| formula | system | functional | remark | ε(+1/0) − E_VBM, a-InGaZnO4 [eV] |
|---|---|---|---|---|
| an O vacancy with added H near the interface of amorphous SiO2 on amorphous InGaZnO4 | 5.6 Å into the amorphous SiO2 from interface 2 | TASK | one site in one model; one charge is only metastable; the same calculation in HSE06 missed its lab check | 2.92 |